DFT results

Formula	System	Theory	Remark	out-of-plane IR intensity per cell [km/mol]
(101) surface of α-cristobalite SiO2 with 4.9 Q³ silanols/nm²	band of the O-H stretch of OH bonded to Si (one mode per cell) at the reacting site before the step O-Ru(C5H5)(CO)2* + H2O → O-Ru(OH)(CO)2* + CpH (earlier: RuCpEt(CO)2 binds at O-H and loses Et as C2H6), cell area 1.6 nm²	r2SCAN+rVV10	not checked against measurements	3.0